Q: What does PET-OMAD-S (machine-learned potential) give for Cu1 In3 Sc2 (P3m1, No. 156)?
A: The shear modulus (Hill average) is 38.67 GPa, the Young's modulus (Hill average) is 98.78 GPa, the elastic constant C11 is 135.0 GPa, the elastic constant C12 is 71.44 GPa, the elastic constant C13 is 42.11 GPa and the elastic constant C33 is 100.4 GPa.

Q: What does PET-MAD-S 1.6+D3(BJ) (machine-learned potential) give for BaSrAl2F10 (Imm2)?
A: The lowest optical phonon at the zone centre (negative if imaginary) is -121.0 cm⁻¹.

Task: estimate the DFT (PBEsol) result for InGa4As3Bi2 (R3m).
Answer: volume 27 Å³/atom

Task: estimate the rVV10 result for C4H12F4O2Te2Pb2 (P-1, No. 2) (at 4.5 GPa).
Answer: hole mass (harmonic mean over directions) 1.692 m_e

Q: What does hybrid DFT (HSE06) give for L12 TiPd3 (Pm-3m) (-3.6% uniaxial strain along [111])?
A: The calculated band gap is 0.0 eV.

Task: estimate the TM result for Ge3 Pb1 (I-42d, No. 122) (remark: doubtful: it includes the strain energy of another functional's geometry).
Answer: formation energy 0.2 eV/atom

Q: What does DFT (r2SCAN) give for Fe1 Pd1 Pt4 Sb1 (P4/mmm, No. 123)?
A: The density of states within about 0.4 eV of the Fermi level is 0.482 states/eV per atom and the largest spin moment on one atom is 3.595 μB.

Q: What does DFT (r2SCAN) give for BaTiSe3 (P63/mmc) (+1% uniaxial strain along [0001])?
A: The energy relative to the unstrained cell is 0.609 meV/atom and the uniaxial stress, positive in tension is 0.905 GPa.

Task: estimate the GFN1-xTB (tight binding) result for 2H-NbS2 (P63/mmc) (+2.25% biaxial strain in the (0001) plane) (remark: doubtful: it relaxed to a cell whose proportions differ from the given one's by over 8%).
Answer: density of states within about 0.2 eV of the Fermi level 1.518 states/eV per atom, energy relative to the unstrained cell 7.971 meV/atom and mean in-plane stress, positive in tension 3.046 GPa

Q: What does TM give for Al1 Cd1 Ni2 (P4/mmm, No. 123)?
A: The calculated band gap is 0.0 eV.

Task: estimate the PET-OMat-S (machine-learned potential) result for Ag2 Al1 Mg1 Sc4 (R-3m, No. 166) (+2.25% uniaxial strain along [11-20]).
Answer: energy relative to the unstrained cell 2.417 meV/atom and uniaxial stress, positive in tension 1.706 GPa

Q: What does DFT-LDA give for Ba3 Ge2 Si2 (Immm, No. 71) (at 4.5 GPa)?
A: The density of states within about 0.2 eV of the Fermi level is 0.555 states/eV per atom.

Q: What does LAK give for ZrAl3-type Pd3In (I4/mmm, No. 139) (+1.5% uniaxial strain along [001]) (remark: doubtful: the average over energy may be far from the value at the Fermi level itself, and can even change the other way)?
A: The density of states within about 0.2 eV of the Fermi level is 0.251 states/eV per atom.

Q: What does HSEsol give for PtCo2Ni2Al5 (R3m)?
A: The calculated band gap is 0.0 eV.

Q: What does hybrid DFT (HSE06) give for In2 Pu1 (Cmmm, No. 65) (+1.5% biaxial strain in the (100) plane) (remark: not the ground state)?
A: The density of states within about 0.4 eV of the Fermi level is 0.419 states/eV per atom.

Q: What does HLE16 give for Nb1 O4 Sc1 (Cmmm, No. 65) (-1.6% uniaxial strain along [100])?
A: The hole mass (harmonic mean over directions) is 2.620 m_e.

Task: estimate the DFT (PBEsol) result for Nb3 O6 Zr1 (R-3, No. 148).
Answer: volume 14 Å³/atom

Experimentally, TlCuSe (P4/nmm) has a formation enthalpy of -80.5 kJ/mol (298 K, EMF).
Q: What does TPSS give for TlCuSe (P4/nmm) (remark: doubtful: it includes the strain energy of another functional's geometry)?
A: The formation energy is -0.2 eV/atom.

Task: estimate the WC result for Pt1 Ru7 (Fmm2, No. 42) (+2% uniaxial strain along [010]).
Answer: density of states within about 0.2 eV of the Fermi level 0.915 states/eV per atom

Task: estimate the hybrid DFT (HSE06) result for H1 K1 P1 (P1, No. 1) (+1.5% uniaxial strain along [100]) (remark: doubtful).
Answer: hole mass (harmonic mean over directions) 2.144 m_e

Q: What does hybrid DFT (HSE06) give for CrAg3 (Pm-3m)?
A: The net magnetic moment is 1.2 μB/atom.

Q: What does MACE-MPA-0 (machine-learned potential) give for Co1 Fe2 Ni1 Pt2 (P4mm, No. 99)?
A: The bulk modulus is 216 GPa.

Q: What does HSE06+D3(BJ) give for As4 N3 Na1 O6 (P6/mmm, No. 191)?
A: The calculated band gap is 4.2 eV.

Task: estimate the PET-OMat-S (machine-learned potential) result for ordered Hf0.5Zr0.5Pd3 (P4/mmm, No. 123).
Answer: elastic constant C44 93.47 GPa, Poisson's ratio (Hill average) 0.306, longitudinal speed of sound in a polycrystal 4.820 km/s, transverse speed of sound in a polycrystal 2.548 km/s and elastic Debye temperature 335.2 K